Computed values

Formula & Case & Method & Remark & Nuclear quadrupole interaction constant C_Q(¹¹⁵In) [MHz] & Quadrupole asymmetry parameter η \\
\hline
amorphous InGaZnO4 of low density (5.24 g/cm³) & In atom (with a share of the trapped electrons; neighbours O at 2.09, 2.19, 2.21 and 2.57 Å; nearest metal In at 2.74 Å; 1.56 Å from the defect) at an O vacancy holding one H (charge -1; as H on metal; the missing O was bonded to 2 In and 1 Ga; nearest metals In at 1.6 Å, In at 2.0 Å, In at 2.9 Å, In at 3.5 Å and Ga at 3.5 Å) & HSE06 on r²SCAN geometries & such values missed their lab check, which had only other elements; a learned potential made the glass; metals trap two of the electrons, and in HSE06 such forms are almost never as stable as charge +1 & -374 & 0.09 \\